Calculated properties

Sr2Ir2CuSi3 (Amm2), (010) surface, 10.5 Å film; HSE06; work function φ: 3.62 eV
AgZnGa, (11-20) film, about 9 Å thick, with Li for the outermost Ag; HSE06; work function φ: 3.68 eV
Hf6CN5 (Cmmm), (010)-oriented surface, 13.6 Å thick layer; HSE06; mean density of states in a window of roughly ±0.2 eV centred on EF: 0.224 states/eV per atom
double perovskite K2LiAlH6, barium incorporated on the potassium sublattice, 1 in every 8 substituted; PET-MAD-S 1.6 (machine-learned potential); energy of substitution: -1.24 eV